Calculated properties

| crystal | space group | case | functional | remark | result | measured |
|---|---|---|---|---|---|---|
| PdAl | P213 | +2% biaxial strain in the (001) plane | MEAM (force field) | - | strain energy per atom 7.081 meV per atom; mean in-plane stress σ∥ (positive = tensile) 4.090 GPa | - |
| MnRhPtZn | F-43m | - | PBEsol+DMFT | - | computed band gap 0.00 eV | - |
| beryllium cadmium sulfide BeCd3S4 | P-43m, cubic | - | r2SCAN meta-GGA | - | lowest zone-centre optic mode frequency (negative when imaginary) 56.54 1/cm; lattice thermal conductivity at room temperature, averaged over x, y and z 7.841 W m-1 K-1; directionally averaged lattice thermal conductivity at room temperature without isotope scattering 8.152 W m-1 K-1 | - |
| SrCaLaTaO6 | Cm | - | DFT (PBEsol) | - | volume per atom 14.5 A^3/atom | - |
| ZnTiO3 | Cmc21 | -1.5% uniaxial strain along [010] | r2SCAN meta-GGA | - | static relative permittivity 91.5 | unstrained ZnTiO3 (R-3): static permittivity 20 (at 1 MHz) |
| lanthanum copper tin sulfide LaCuSnS3 | Ama2, orthorhombic | at the lattice parameters of YCuSnS3 | r2SCANh+SOC | doubtful: a control may not isolate what it is meant to, or may not be quite as described | computed band gap 1.85 eV | - |
| Al2S2Se | Imm2, orthorhombic | - | DFT (PBEsol) | doubtful | static relative permittivity 8.7 | - |
| intermetallic CoNiCuSn2 | P3m1, trigonal | - | HSE06 hybrid DFT | without LO-TO splitting | highest optical phonon frequency at Γ 265 1/cm | - |